Calculated properties

bare h-La2O3(0001), I atom (bonded to 3 La of the surface) of reacted SiH2I2 (split into H2ISi (on La and O) and I (on La)), coverage 0.83 per nm² by HSE06 ΔSCF on r²SCAN+rVV10 geometries (remark: its lab check passed, but had no case like this; other products may be lower; a little less sure, as it converged slowly) => I 3d5/2 BE (vs. E_vac of the adsorbate-free surface, one-point calibration to experiment) 623.49 eV
CoSi2(111) without adsorbates, its outer trilayer consisting of one Co plane between two Si planes, I atom (in HfI3; bonded to Hf) of reacted HfI4 (split into HfI3 (on Co and Si) and I (on Co and Si)), coverage 0.91 per nm² by r²SCAN ΔSCF on r²SCAN+rVV10 geometries (remark: its lab check passed, but had no case like this; other products may be lower) => I 3d5/2 core-level binding energy relative to EF (calibrated against one experimental peak) 618.88 eV
clean NiSi(010) slab (Miller indices referred to the Pnma cell with b shortest), I atom (bonded to Ti, and to Ni of the surface; one of 2 alike) of intact adsorbed TiI4, coverage 0.89 per nm² by PBEsol ΔSCF on r²SCAN+rVV10 geometries (remark: its lab check passed, but had no case like this; the thin slab distorts; the surface is metastable, as it has a lower form; partly dissociated, with a bond stretched by over 18%; at best metastable, as a reacted form is lower) => I 3d5/2 core-level binding energy relative to EF (calibrated against one experimental peak) 619.21 eV
hydroxylated α-Al2O3 (0001) facet with bridge-bonded OH at a surface concentration of 15.3/nm², I atom (in HfI3; bonded to Hf; accepting an H bond from O; one of 3 alike) of the adsorbed product of the step O-H* + HfI4 → O-HfI3* + HI, coverage 0.73 per nm² by PBEsol ΔSCF on r²SCAN+rVV10 geometries (remark: its lab check passed, but had no case like this; the product may have lower forms) => I 3d5/2 BE (vs. E_vac of the adsorbate-free surface, one-point calibration to experiment) 623.42 eV